Simulation summary

According to SG4, Li6PO5Br in F-43m, No. 216 has a shear modulus (Hill average) of 33.84 GPa, a Young's modulus (Hill average) of 85.75 GPa, an elastic constant C11 of 102.5 GPa, an elastic constant C12 of 40.70 GPa and an elastic constant C44 of 35.97 GPa.
According to MACE-MPA-0 (machine-learned potential), ZnPb3Se2Te2 in Cmmm, No. 65 has a shear modulus (Hill average) of 17.62 GPa, a Young's modulus (Hill average) of 46.11 GPa, a Poisson's ratio (Hill average) of 0.308, a longitudinal speed of sound in a polycrystal of 2.909 km/s, a transverse speed of sound in a polycrystal of 1.531 km/s and an elastic Debye temperature of 163.4 K.
At the PET-OMAD-S (machine-learned potential) level, PtZn8 in I4/mmm, No. 139 shows a shear modulus (Hill average) of 19.71 GPa, a Young's modulus (Hill average) of 55.68 GPa, an elastic constant C11 of 128.0 GPa, an elastic constant C12 of 84.85 GPa, an elastic constant C13 of 102.8 GPa and an elastic constant C33 of 122.4 GPa.
At the EAM (force field) level, NiPdAu7 in P-31m, No. 162 shows a shear modulus (Hill average) of 33.02 GPa, a Young's modulus (Hill average) of 93.01 GPa, an elastic constant C11 of 224.9 GPa, an elastic constant C12 of 147.2 GPa, an elastic constant C13 of 135.6 GPa and an elastic constant C33 of 235.2 GPa.
According to PET-MAD-S 1.6 (machine-learned potential), MgSn2CdTe4 in P2/m, No. 10 has a shear modulus (Hill average) of 21.45 GPa, a Young's modulus (Hill average) of 55.07 GPa, a Poisson's ratio (Hill average) of 0.284, a longitudinal speed of sound in a polycrystal of 3.401 km/s, a transverse speed of sound in a polycrystal of 1.869 km/s and an elastic Debye temperature of 199.8 K.
At the PET-OMat-S (machine-learned potential) level, MoCo3Si5 in I-4m2, No. 119 shows a shear modulus (Hill average) of 72.40 GPa, a Young's modulus (Hill average) of 189.6 GPa, an elastic constant C11 of 278.8 GPa, an elastic constant C12 of 96.68 GPa, an elastic constant C13 of 122.9 GPa and an elastic constant C33 of 249.2 GPa.
At the SevenNet-l3i5 (machine-learned potential) level, Ta2Ni3 in P4/nmm, No. 129 shows a shear modulus (Hill average) of 43.05 GPa, a Young's modulus (Hill average) of 120.0 GPa, an elastic constant C11 of 227.2 GPa, an elastic constant C12 of 212.8 GPa, an elastic constant C13 of 159.1 GPa and an elastic constant C33 of 205.2 GPa.
At the PBEsol level, Ba2CuO2F in R-3m, No. 166 shows a shear modulus (Hill average) of 13.43 GPa, a Young's modulus (Hill average) of 36.97 GPa, an elastic constant C11 of 81.61 GPa, an elastic constant C12 of 53.88 GPa and an elastic constant C13 of 38.52 GPa.
According to PET-OMat-S (machine-learned potential), PbSi7C2 in Cm, No. 8 has a shear modulus (Hill average) of 61.41 GPa, a Young's modulus (Hill average) of 152.2 GPa, a Poisson's ratio (Hill average) of 0.239, a longitudinal speed of sound in a polycrystal of 6.661 km/s, a transverse speed of sound in a polycrystal of 3.902 km/s and an elastic Debye temperature of 495.1 K.
At the PET-OMAD-S+D3(BJ) (machine-learned potential) level, Sb4TeSe3I4 in P3m1, No. 156 shows a shear modulus (Hill average) of 14.48 GPa, a Young's modulus (Hill average) of 37.36 GPa, an elastic constant C11 of 54.41 GPa, an elastic constant C12 of 18.52 GPa, an elastic constant C13 of 19.89 GPa and an elastic constant C33 of 42.75 GPa.
According to EAM (force field), FeCoNi5 in R3m, No. 160 has a shear modulus (Hill average) of 72.36 GPa, a Young's modulus (Hill average) of 189.9 GPa, an elastic constant C11 of 299.0 GPa, an elastic constant C12 of 117.9 GPa, an elastic constant C13 of 89.69 GPa and an elastic constant C33 of 322.7 GPa.
At the PET-MAD-S 1.6+D3(BJ) (machine-learned potential) level, C4H6Cl10Ge4 in P-1 shows a shear modulus (Hill average) of 4.93 GPa, a Young's modulus (Hill average) of 12.55 GPa and a Poisson's ratio (Hill average) of 0.274.